r²SCAN+rVV10 gives the kesterite copper cadmium tin sulphide (1 1 2) surface (remark: may be polar) a surface energy per unit area of 0.64 J m-2.
r²SCAN+rVV10 gives the Si₅C₅H₂ (0001) surface [P3̄m1] a surface energy per unit area of 0.11 J m-2.
r²SCAN gives the Ir₂La₂O₇ (1 1 1) surface [Fd3̄m] a surface energy per unit area of 1.14 J m-2.
r²SCAN predicts that the NaS₃SiSr₃ (0 1 0) surface [Pban] has a surface energy per unit area of 0.41 J m-2.
r²SCAN predicts that the B₆ScTi₂ (011̄2) surface [R3̄m] has a surface energy per unit area of 3.26 J m-2.
r²SCAN gives the (100) surface of Sr11Pb4Ti10O35 [I4] a surface energy per unit area of 1.06 J m-2.
r²SCAN predicts that the As₂K₃La (0 1 0) surface [Ibam] has a surface energy per unit area of 0.27 J m-2.
r²SCAN+rVV10 predicts that the (001) surface of Zr3Te2 [I4/mmm] has a surface energy per unit area of 0.23 J m-2.
r²SCAN gives the AlGaN₂ (1 1 0) surface [F4̄3m] a surface energy per unit area of 2.26 J m-2.
r²SCAN gives the Cl₁₂Cr₂RbTl₃V₂ (1 1 0) surface [Pm] a surface energy per unit area of 0.09 J m-2.
r²SCAN+rVV10 predicts that the Ga₂Lu₂OS₆Sr (112̄2) surface [P312] (remark: perhaps lowered by a distortion) has a surface energy per unit area of 0.69 J m-2.
r²SCAN predicts that the O₁₂Ta₂Y₅ (1 1 1̄) surface [C2/m] has a surface energy per unit area of 1.18 J m-2.